{"formula": "tetragonal Ga2BP2As", "sg": "I-4m2", "xc": "WC", "calculated bandgap [eV]": 0.31}